Formula	Symmetry	Case	Method	Remark	Binding energy (positive if they attract) (Mg_Hf(0) + v_O(+2) → Mg_Hf–v_O(+2)) [eV]
HfO$_2$	Pca2$_1$, #29	O vacancy adjacent to a Mg dopant on a Hf site	HSE	the host may rearrange around Mg_Hf–v_O(+2); the host may rearrange around Mg_Hf(0)	1.59